DFT results

a mean-field microkinetic model on RPBE//rev-vdW-DF2 (worse than guessing on published processes) predicts that molybdenum thermal ALD on Mo(110), precursor MoO2Cl2, second reactant HI, third reactant H2 (doses: 10 Pa for 2 s then 100 Pa for 10 s then 100 Pa for 10 s, with 5 s purges) (remark: this model missed its lab check; saturation is unsure, as dense layers rebuild the surface; etching; that may be false, as this functional puts deposition too far uphill; etching may be this functional's error) has a net GPC (Mo, 300 °C) of -0.20 atoms/nm² and a net GPC (Mo, 400 °C) of -1.6 atoms/nm².